First-principles data

r²SCAN+U gives Cr₂SrO₄ [#62] a net magnetization of 0.00 Bohr magnetons per atom. r2SCAN gives GaCr2V2Se8 [Imm2] a μ_0M of 0.38 T and a spin polarisation at the Fermi level of 99 %. HSE06 predicts that CaLa2Cr2Ti2O12 [C2] has a largest absolute integrated magnetization in any Cr atomic sphere of 1.64 Bohr magnetons. r²SCAN+rVV10 predicts that ScSrLiBr₆ [#163] has a scandium electric field gradient (EFG) asymmetry parameter of 0.00, an absolute value of the nuclear quadrupole coupling constant of scandium of 0.446 MHz, a frequency of the uppermost Sc NQR line of 0.095 MHz, a principal component of the electric field gradient at the bromine site of 12.3 ×10²¹ V/m², a bromine electric field gradient (EFG) asymmetry parameter of 0.71 and an absolute value of the nuclear quadrupole coupling constant of bromine of 91.9 MHz. r2SCAN predicts that PbCuSm [#186] (remark: metallic, and in good metals electrons carry most of the heat) has an electron thermal conductivity k_e at 300 K (WF law) of 21 W m⁻¹ K⁻¹, a Pugh ratio (K/G) of 1.55, a longitudinal elastic wave velocity (v_l) of 3.73 km/s, a speed of sound (transverse waves) of 2.20 km/s, an average speed of sound of 2.44 km/s, a Debye temperature θ_D of 254 K and a minimal lattice thermal conductivity (k_min) of 0.55 W m⁻¹ K⁻¹. r²SCAN+rVV10 gives C12H14Br2CdN2 [P21/c] a distance to the convex hull of 147 meV atom⁻¹, a cohesive energy of the solid of 4.65 eV per atom and a theoretical density of 2.29 g/cm³. r²SCAN+U+rVV10 predicts that FeNaK₂Cl₆ [#225] has a calculated E_gap of 2.28 eV. r2SCAN predicts that Pd₁₂FeTi₃ [#123] has a closest Ti–Pd contact distance of 2.69 Å, a closest Pd–Pd contact distance of 2.74 Å and a closest Fe–Pd contact distance of 2.75 Å.